First-principles data

crystal	space group	case	method	remark	result
Mn3V2O8	P4332	-	HSE06	-	net magnetic moment 0.00 μB per atom
Fe3Ni5Al	#65	-	r²SCAN	-	largest atomic moment 3.00 μB; magnetisation 1.32 T; size of the spin polarisation at Fermi level 52 %; lead of parallel spins over the best other order 40 meV per magnetic atom
GaAl3As4	#215	-	r²SCAN	-	shear modulus 45 GPa; Young's modulus 113 GPa
CoNi3Pt2	P-1	-	r²SCAN	-	largest atomic moment 2.13 μB; magnetisation 0.79 T; size of the spin polarisation at Fermi level 60 %; lead of parallel spins over the best other order 37 meV per magnetic atom
MgZnTe2	#122	-	r²SCAN	-	density 4.60 g/cm³; energy above competing phases 14 meV/atom; cohesive energy 2.73 eV/atom
Zn3BeAlAsS4	P1	-	r2SCAN with spin-orbit coupling	-	split-off energy of the valence edge in r2SCAN 0.133 eV; spin splitting at the valence edge in r2SCAN 8 meV; linear coefficient of the valence edge's spin splitting in r2SCAN 0.15 eV Å; share of Rashba's pattern in the valence edge's spins in r2SCAN 27 %; share of the valence edge's spins on one axis in r2SCAN 91 %
Sn3GeTe4	#160	(11-20) surface plane	RPBE	on (11−20), C nearest to Sn, O to Ge and Te	energy of CO2's fragments side by side in RPBE 1.91 eV
YSc3C3	#17	-	r2SCAN+rVV10	-	density 4.26 g/cm³; cohesive energy 6.30 eV/atom
KCuHfSe3	Cmcm	-	HSE06	-	formation energy -1.28 eV per atom
TiNi6Pt4ZnAl8	P4mm	-	r²SCAN	-	formation energy -0.77 eV per atom
Sr6HfZr2Ge2SiO18	#147	-	r²SCAN	-	density 6.14 g/cm³; energy above competing phases 32 meV/atom; cohesive energy 6.23 eV/atom
Mg8Mo16O55Te	P1	-	HSE06	-	calculated band gap with spin-orbit coupling 2.65 eV; energy above competing phases 25 meV/atom
Pd9B	P-31m	-	r²SCAN	-	volume 14.3 Å³ per atom
Li2BiTaO6	#148	(0001) surface plane	band alignment in G0W0 (on r2SCAN's bands)	-	ionisation energy by G0W0 8.25 eV; electron affinity by G0W0 at the most stable face 4.39 eV
CaSO3	#173	-	r²SCAN	-	net magnetic moment 0.00 μB per atom
RbGa3F8	P2/m	-	r2SCAN+rVV10	-	formation energy -2.71 eV per atom